When IrBa₂SiC₆ in P6̄m2, #187 is calculated with r²SCAN, the width of the hyperbolic energy window is 0.24 eV, the chroma is 14, the L* value is 70, the a* (redness/greenness) is 14, the CIE b* is 0.00 and the minimum plasma frequency over polarization directions is 1.35 eV.